Crystal, Space group, Case, Functional, Remark, Result
a-Ga-Zn-O (Ga:Zn = 1:2) containing an O_i defect, -, "peroxide site (stable at charge 0), O(1) coordinated by Zn 1.96 Å, Ga 1.98 Å, O(2) by Ga 1.89 Å, Zn 2.08 Å", DFT (r2SCAN), "a learned potential made the glass; not checked against measurements, and a related check on crystals missed; one site in one model", charge-state transition level (0/−2) referenced to the VBM 0.14 eV
OH on Se's site in free-standing monolayer SnSe (puckered), -, -, r2SCAN+rVV10 with spin–orbit coupling, an unsure charge correction; such values missed their lab check, charge-state transition level (−1/−2) referenced to the VBM 1.84 eV; charge-state transition level (−1/−2) under the CBM -0.54 eV; ε(-1/-2) vs. vacuum -2.80 eV
aluminum antimonide (AlSb), -, iodine-on-antimony substitution, r2SCAN+rVV10 with HSE06 band edges, "spin-orbit coupling matters here, and is left out", charge-state transition level (+2/0) referenced to the VBM 1.21 eV; charge-state transition level (+2/0) under the CBM 0.55 eV
gallium phosphide (GaP), -, "complex formed by a gallium-site vacancy and a magnesium-on-gallium substitution, most stable geometry for each charge state", hybrid DFT (HSE06), the pair may not be bound; not checked against measurements, charge-state transition level (−3/−4) referenced to the VBM 1.70 eV
monoclinic Ga2O3, -, "complex formed by a gallium-site vacancy and a sulfur-on-oxygen substitution, CN(Ga site) = 4 O at 1.84 Å on average, CN(O site) = 3 Ga at 1.87 Å on average, total moment 1 μ_B in the +2 charge state and 0 μ_B in the +1 charge state, using the metastable structure of the +1 charge state", HISS, it has rearranged away from the named sites; one charge is never the lowest (negative U); the same atoms are lower as another defect; this method missed its lab check, charge-state transition level (+2/+1) referenced to the VBM 3.75 eV; charge-state transition level (+2/+1) under the CBM 1.64 eV
MgO, Fm-3m, "Nb on Mg's site, net spin 2 μB at charge +1 and 3 μB at charge 0", DFT (r2SCAN), this method missed its lab check, charge-state transition level (+1/0) referenced to the VBM 3.87 eV; charge-state transition level (+1/0) under the CBM 1.83 eV
aluminum nitride (AlN), -, "complex formed by a lithium-on-aluminum substitution and a hafnium-on-aluminum substitution, most stable geometry for each charge state", DFT (r2SCAN), not checked against measurements, charge-state transition level (+1/0) referenced to the VBM 0.26 eV; pressure coefficient of the (+1/0) charge transition level with respect to the valence band edge -4 meV/GPa; pressure coefficient of EC − ε(+1/0) 46 meV/GPa
Si, -, "complex formed by a boron substitutional and an aluminum substitutional, M_tot = 1 μ_B at q = -1, M_tot = 0 μ_B at q = -2", hybrid DFT (HSE06), the pair isn't bound at some charges, charge-state transition level (−1/−2) referenced to the VBM 0.45 eV; charge-state transition level (−1/−2) under the CBM 0.69 eV